* Rh3Cr (Pm-3m), spins tetrahedral: HSE06 hybrid DFT (remark: doubtful: it includes the strain energy of another functional's geometry) energy relative to the parallel start 209.2 meV per Cr atom
* CrNiSi (Pnma), spins 90° spiral: r2SCAN meta-GGA (remark: doubtful) energy relative to the parallel start 41.95 meV per Cr atom
* CrRh2Se4 (C2/m), spins 120° spiral: DFT-LDA (remark: doubtful) energy relative to the parallel start -48.47 meV per Cr atom
* chromium ditelluride (CrTe2) (C2/m), spins 120° spiral: DFT (PBEsol) (remark: doubtful) energy relative to the parallel start 48.58 meV per Cr atom
* CrAsSe (Pca21), spins 90° spiral: HSE06 hybrid DFT (remark: doubtful: the k-mesh, or the interpolation on it, may be too coarse) energy relative to the parallel start 43.49 meV per Cr atom
* CrAgTeF2 (P4/mmm), spins up-up-down: DFT (PBEsol) (remark: doubtful) energy relative to the parallel start 52.57 meV per Cr atom